First-principles data

Calculations on gaseous ZnO (name: zinc monoxide) with ωB97M-V//ωB97X-D3(BJ) (remark: not checked against measurements) yield an anion vertical electron detachment energy (VEDE) of 2.15 eV. With ωB97M-V//ωB97X-D3(BJ), we obtain for gaseous IrO2Br (name: bromodioxoiridium) (remark: not checked against measurements; spin-contaminated) an anion vertical electron detachment energy (VEDE) of 3.10 eV. With r²SCAN-D4//ωB97X-D3(BJ), we obtain for gaseous HfCl(OH) (name: chloro(hydroxo)hafnium) (remark: not checked against measurements) an anion vertical electron detachment energy (VEDE) of 0.89 eV. With CCSD(T)//ωB97X-D3(BJ), we obtain for gaseous MoCl2(NMe2) (name: dichloro(dimethylamido)molybdenum) (remark: not checked against measurements; spin-contaminated) an anion vertical electron detachment energy (VEDE) of 2.16 eV. Calculations on gaseous TaI3 (name: tantalum triiodide) with B2GP-PLYP-D3(BJ)//ωB97X-D3(BJ) (remark: not checked against measurements; probably a little low, as the bonds to iodine come out too short) yield an anion vertical electron detachment energy (VEDE) of 1.90 eV. With ωB97M-V//ωB97X-D3(BJ), we obtain for gaseous SiH2Cl2 (name: dichlorosilane (DCS)) (remark: not checked against measurements) an anion vertical electron detachment energy (VEDE) of 2.47 eV. With r²SCAN-D4//ωB97X-D3(BJ), we obtain for gaseous C2H3Cl (name: chloroethylene) (remark: not checked against measurements; not a one-electron transition, so may not be a spectrum's first strong band; the ion is at best metastable) a VDE (anion optimizes to a loose complex of fragments) of 3.53 eV. With ωB97M-V//ωB97X-D3(BJ), we obtain for gaseous Rh(NH2) (name: amidorhodium) (remark: not checked against measurements; spin-contaminated; not a one-electron transition, so may not be a spectrum's first strong band) an anion vertical electron detachment energy (VEDE) of 0.82 eV. Calculations on gaseous RhCp(CO)(OH2) (name: aqua(carbonyl)(cyclopentadienyl)rhodium) with B2GP-PLYP-D3(BJ)//ωB97X-D3(BJ) (remark: not checked against measurements; lacks the spin-orbit correction) yield a VDE (anion optimizes to a loose complex of fragments) of 2.49 eV. Calculations on gaseous La(iPr-fmd) (name: (N,N'-diisopropylformamidinato)lanthanum) with ωB97M-V//ωB97X-D3(BJ) (remark: not checked against measurements) yield an anion vertical electron detachment energy (VEDE) of 0.30 eV. With r²SCAN-D4//ωB97X-D3(BJ), we obtain for gaseous Nb(OH)3 (name: trihydroxoniobium) (remark: not checked against measurements) an anion vertical electron detachment energy (VEDE) of 0.59 eV. With CCSD(T)//ωB97X-D3(BJ), we obtain for gaseous GaCl(NMe3) (name: chloro(trimethylamine)gallium) (remark: not checked against measurements; more diffuse functions might bind the anion more; the ion is at best metastable) an anion vertical electron detachment energy (VEDE) of 0.05 eV.